{"compound": "the reaction SiBrCH3* → SiCH3* + Br* on Si-terminated C54-TiSi2(111)", "method": "rev-vdW-DF2", "length of the breaking Si-Br bond in the transition state [Å]": 3.38, "ν_imag of the transition state (magnitude, slab frozen) [cm⁻¹]": 12, "q_Bader(ads) at the TS [e]": -0.55, "ΔE_ZPE‡ for the forward reaction [eV]": -0.02}
{"compound": "dissociation of SiBr3N(CH3)2* into SiBr2N(CH3)2* and Br* on the Si-terminated TiSi(210) surface (lattice parameters b < c < a)", "method": "rev-vdW-DF2", "remark": "the saddle is mainly another motion than the bond's breaking", "length of the breaking Si-Br bond in the transition state [Å]": 2.27, "ν_imag of the transition state (magnitude, slab frozen) [cm⁻¹]": 46, "q_Bader(ads) at the TS [e]": -0.25, "ΔE_ZPE‡ for the forward reaction [eV]": 0.02}
{"compound": "surface decomposition of SiBr2CH3* to SiBrCH3* + Br* on the Si termination of tetragonal-phase MoSi2(112)", "method": "rev-vdW-DF2", "length of the breaking Si-Br bond in the transition state [Å]": 2.63, "ν_imag of the transition state (magnitude, slab frozen) [cm⁻¹]": 27, "q_Bader(ads) at the TS [e]": -0.35, "ΔE_ZPE‡ for the forward reaction [eV]": -0.02}
{"compound": "SiH2Br* dissociation to SiH2* + Br* at the (321) surface of molybdenum", "method": "rev-vdW-DF2", "length of the breaking Si-Br bond in the transition state [Å]": 2.51, "ν_imag of the transition state (magnitude, slab frozen) [cm⁻¹]": 32, "q_Bader(ads) at the TS [e]": -0.67, "ΔE_ZPE‡ for the forward reaction [eV]": -0.01}
{"compound": "the reaction SiH3Br* → SiH3* + Br* on Si-terminated NbSi2(10-12)", "method": "rev-vdW-DF2", "remark": "it probably has a faster way to split", "length of the breaking Si-Br bond in the transition state [Å]": 2.67, "ν_imag of the transition state (magnitude, slab frozen) [cm⁻¹]": 76, "q_Bader(ads) at the TS [e]": -0.75, "ΔE_ZPE‡ for the forward reaction [eV]": -0.02}
{"compound": "the reaction SiBr3N(CH3)2* → SiBr2N(CH3)2* + Br* on Si-terminated tetragonal WSi2(112)", "method": "rev-vdW-DF2", "length of the breaking Si-Br bond in the transition state [Å]": 2.38, "ν_imag of the transition state (magnitude, slab frozen) [cm⁻¹]": 92, "q_Bader(ads) at the TS [e]": -0.36, "ΔE_ZPE‡ for the forward reaction [eV]": -0.03}